Calculated properties

ordered In$_{0.25}$Ga$_{0.5}$Al$_{0.25}$As (Amm2), -3% uniaxial strain along [100]
functional: r2SCAN-L
strain energy: 7.017 meV atom⁻¹
longitudinal stress in uniaxial tension (+) or compression (−): -3.272 GPa

Sc$_{2}$PbSnO$_{6}$ (R3)
functional: LDA
computed energy gap: 2.16 eV

Sr$_{2}$CaMoO$_{6}$ (C2/m)
functional: SevenNet-0+D3(BJ) (machine-learned potential)
G$_{VRH}$: 40.80 GPa
E$_{Hill}$: 109.3 GPa
isotropic Poisson ratio (VRH): 0.339
polycrystalline longitudinal sound velocity: 5.896 km s⁻¹
aggregate shear-wave velocity V$_{S}$: 2.909 km s⁻¹
Debye temperature (elastic): 403.2 K

ordered Cd$_{0.6}$Hg$_{0.4}$S (R3m)
functional: PBEsol
remark: without LO-TO splitting
highest Γ-point phonon frequency: 292 1/cm

TiTaAl$_{6}$ (C2/m)
functional: HSE06
remark: doubtful: it includes the strain energy of another functional's geometry
ΔE$_{f}$: -0.42 eV per atom

InGa3P4 (Pm)
functional: HSE06
volume per atom: 21.7 Å³ per atom

In$_{2}$BN$_{2}$P (Imm2)
functional: PBEsol
softest optical mode frequency at q = 0 (negative if unstable): 105.8 1/cm

Sn3Si7 (Imm2)
functional: HSE06
electronic density of states near the Fermi level (within about 0.2 eV): 0.046 states/eV per atom

Nb$_{2}$Ti$_{2}$CN$_{3}$ (Pm), on the lattice of Nb2W2CN3
functional: r2SCAN
mean nearest-neighbour (NN) spacing: 2.195 Å
average distance from the Ti site to its 6 nearest neighbors: 2.209 Å

Ca$_{3}$Zr$_{2}$TiN$_{6}$ (C2/m)
functional: HSEsol+SOC
volume per atom: 12.4 Å³ per atom

AgBiOSe (P4/nmm), -1.5% biaxial strain in the (110) plane
functional: r2SCAN
volume per atom: 18.7 Å³ per atom

Fr$_{2}$CaH$_{4}$ (I4/mmm)
functional: DD-r2SCANH
computed direct band gap: 5.083 eV